DFT results

the elementary step SiFCH3* + * → CH3* + SiF* on Si-terminated Mo5Si3(110) was studied in rev-vdW-DF2, where its C-Si bond length in the transition state (breaking bond) equals 2.31 Å, its magnitude of the imaginary vibrational wavenumber at the saddle point, slab kept rigid equals 235 1/cm, its q_Bader(ads) at the TS equals -0.47 e and its ZPE correction to Ea,fwd equals -0.03 eV. Within rev-vdW-DF2, the reaction SiH3CH3* → CH3* + SiH3* on Si-terminated NbSi2(10-12) precovered with 13.7 Si per nm² (1.53 nm² cell) (remark: the layer has a lower arrangement that the search missed) is found to have a C-Si bond length in the transition state (breaking bond) of 2.20 Å, a magnitude of the imaginary vibrational wavenumber at the saddle point, slab kept rigid of 367 1/cm, a q_Bader(ads) at the TS of -0.11 e and a ZPE correction to Ea,fwd of -0.05 eV.